First-principles data

compound  system  functional  remark  result
gas-phase bond fission of ZrHF yielding ZrF + H  -  PBE0-D3(BJ)//ωB97X-D3(BJ)  not checked against measurements; a ground state's spin is unsure  bond cleavage energy at 0 K 3.13 eV
Nb(CH₂)* → Nb* + CH₂* on the Si-terminated (101̄2) surface of NbSi₂  -  harmonic transition-state theory on rev-vdW-DF2  this method missed its lab check on barriers; the surface itself rearranges  log10 of the site-normalized backward rate constant in s⁻¹ at unit coverages, 300 °C 6.7
β-ZrF₄ (100) facet  reaction Zr* + F* + C2H6(g) → Zr(C2H5)* + HF(g) at a top Zr atom (originally bonded to 6 F), 1.54 nm^2 surface supercell  r2SCAN+rVV10  not checked against measurements  reaction energy of the ligand uptake step 2.12 eV
amorphous InGaZnO₄  O atom (bonded to 2 In and 1 Ga; 3.86 Å from the defect) at interstitial H (charge +1; as a hydroxyl; nearest metals In at 2.6 Å, In at 2.7 Å, Ga at 3.0 Å, Ga at 3.0 Å and Zn at 3.4 Å)  r2SCAN  not checked against measurements; a learned potential made the glass; without the cell's charged background, about 0.2 eV higher per unit of positive charge; with the core hole its sign may differ  O 1s binding energy shift in the initial-state approximation, relative to the O mean in the pristine film -0.07 eV; initial-state O 1s core-level shift (CLS) from the same atom's binding energy in the pristine structure 0.00 eV